Computed values

We ran DFT (r2SCAN) on DySb in Fm-3m and found that its ΔH_f is -1.39 eV/atom.
We ran SCAN on Sr2HgWO6 in P21/c and found that its ΔH_f is -2.38 eV/atom.
We ran hybrid DFT (HSE06) on Li2GaGeO3N in P21 and found that its ΔH_f is -1.67 eV/atom.
When As3Se2 in R-3m is calculated with rev-vdW-DF2, the ΔH_f is -0.03 eV/atom.
When TlNbI3Br2Cl in P1 is calculated with r²SCAN+rVV10, the ΔH_f is -0.86 eV/atom.
We ran DFT-PBEsol on RuPt in P-6m2 and found that its ΔH_f is 0.12 eV/atom.
We ran DFT (r2SCAN) on Hf8O15 in P1 and found that its ΔH_f is -3.67 eV/atom.
When Mg3W2Mo3N10 in Cmcm is calculated with DFT (r2SCAN), the ΔH_f is -0.68 eV/atom.